Calculated properties

CoCu8Ni3 [Pm-3m], (110) biaxial strain, ε_∥ = -3.6%, ε_⊥ = 0 by PBE (remark: doubtful) → elastic strain energy 29.77 meV atom⁻¹
In2PAs [Pm], +1% biaxial strain in the (001) plane by SevenNet-l3i5 (machine-learned potential) → elastic strain energy 1.820 meV atom⁻¹, average in-plane stress (tensile positive) 1.025 GPa
AlHfN3Ti3 [P-3m1], uniaxially strained by +0.5% along [0001] by PBE → elastic strain energy 0.268 meV atom⁻¹, uniaxial stress (tension positive) 1.449 GPa
Ag2BiO6P [R3], +2.4% uniaxial deformation along [0001], cell otherwise fixed by LDA → elastic strain energy 1.424 meV atom⁻¹, uniaxial stress (tension positive) 2.082 GPa
AuHO2, isolated sheet, uniaxial strain of +1.5% parallel to the shortest primitive vector, no Poisson relaxation by PBE → elastic strain energy 2.109 meV atom⁻¹, uniaxial stress (tension positive) 1.294 N/m
Na2NbO6Ta [P4/mmm], biaxial ε_∥ = -1.5%, (001) plane by PET-OMat-S (machine-learned potential) → elastic strain energy 8.619 meV atom⁻¹, average in-plane stress (tensile positive) -7.498 GPa
Pb4GeSn3 [P2], +2% uniaxial strain along [001] by PET-OMat-S (machine-learned potential) → elastic strain energy 0.958 meV atom⁻¹, uniaxial stress (tension positive) 0.427 GPa
CoFeNi2 [Pmmm], (001) biaxial strain, ε_∥ = -3%, ε_⊥ = 0 by SevenNet-l3i5 (machine-learned potential) → elastic strain energy 30.71 meV atom⁻¹, average in-plane stress (tensile positive) -16.73 GPa
Sn2Ti2Zn2Zr [Fmmm], biaxial ε_∥ = -1%, (010) plane by PET-OMAD-S (machine-learned potential) → elastic strain energy 2.809 meV atom⁻¹, average in-plane stress (tensile positive) -2.540 GPa
Nb2C (niobium subcarbide) [P-3m1], uniaxially strained by +1.5% along [11-20] by PET-OMAD-S (machine-learned potential) → elastic strain energy -0.165 meV atom⁻¹, uniaxial stress (tension positive) 1.052 GPa
In3N8V3 [Pm], biaxial ε_∥ = +3.6%, (001) plane by PET-OMAD-S (machine-learned potential) → elastic strain energy 15.22 meV atom⁻¹, average in-plane stress (tensile positive) 4.739 GPa
rutile hafnia [P4_2/mnm], uniaxially strained by +3.6% along [100] by PBE → elastic strain energy 6.919 meV atom⁻¹, uniaxial stress (tension positive) 5.092 GPa